Calculated properties

With r²SCAN+rVV10, for one domain at 0 K, we obtain for lithium tetraiodozincate (Li2ZnI4) [No. 31] a size of the longitudinal piezoelectric coefficient d along c of 7.6 pC/N.
Calculations on Cs4BaSb2 [No. 160] with HSE06 yield a computed band gap of 1.15 eV.
With r²SCAN, we obtain for PtSn4-type IrSn4 a width of the hyperbolic range of photon energy of 0.00 eV, a chroma C* of 2, a lightness L* of 81, a redness a* of -1, a yellowness b* of -1 and a least plasma energy over polarisations of 3.90 eV.
With r²SCAN, we obtain for BiGeSbO6 [No. 149] a density-of-states mass of the electrons of 0.45 mₑ, an electron mass in the lightest direction of 0.37 mₑ, an electron mass in the heaviest direction of 0.72 mₑ, an electrons' distance to the next band at their edge of 1.76 eV, a density-of-states mass of the holes of 1.04 mₑ and a hole mass in the lightest direction of 0.49 mₑ.
Calculations on NaLaGeS4 [No. 4] with r²SCAN yield a density of 3.32 g/cm³, an energy above competing phases of 9 meV/atom and a cohesive energy of 4.38 eV/atom.
With GGA-PBEsol, we obtain for La2Ru2I [No. 194] a net moment of 0.00 μB per atom.
With r²SCAN, we obtain for zinc-blende GaN [F-43m] a mean electron mass of 0.18 electron masses. In the lab, it shows an electron mass of 0.15 m_e (zincblende, band edge).
With r²SCAN+rVV10, we obtain for KAgBr4 [No. 140] a volume of 32.1 Å³ per atom.
Calculations on YBS3 [No. 155] (start: r²SCAN) with GW (G0W0@r²SCAN) yield a computed band gap of 3.46 eV.
With r²SCAN, we obtain for SrCaGa2Si2 [No. 187] a share of sunlight that a flat surface absorbs of 56 %, a plasmonic quality −ε1/ε2 at 555 nm of 0.00, a reflectance at 555 nm of 38 %, a transmittance of daylight through a film 10 nm thick of 33 %, a contrast of the reflectance between polarisations at 555 nm of 23 points and a ratio of the second-greatest to the greatest of the three principal plasma energies of 0.93.
With r²SCAN+rVV10, we obtain for NbO2I [Pnma] a density-of-states mass of the electrons of 1.02 mₑ, an electron mass in the lightest direction of 0.45 mₑ, an electron mass in the heaviest direction of 3.74 mₑ, an electrons' distance to the next band at their edge of 0.08 eV, a density-of-states mass of the holes of 1.89 mₑ and a hole mass in the lightest direction of 0.45 mₑ.
With r²SCAN+rVV10, we obtain for strontium thiocyanate (Sr(SCN)2) [No. 12] a net moment of 0.00 μB per atom.
With r²SCAN, we obtain for MgAl2Se4 [No. 166] an electronic permittivity of 5.28.
With HSE06, we obtain for CsTi2O3F3 [No. 216] a net moment of 0.00 μB per atom.
Calculations on AgIrO2 [R-3m] with r²SCAN+rVV10 yield a volume of 13.2 Å³ per atom.
Calculations on Y2Os3Al9 [No. 63] with a learned potential, quasi-harmonic to first order, on a structure that the potential relaxed and DFT didn't yield a thermal expansion along c at 300 K by a learned potential of 3.7 10⁻⁶/K.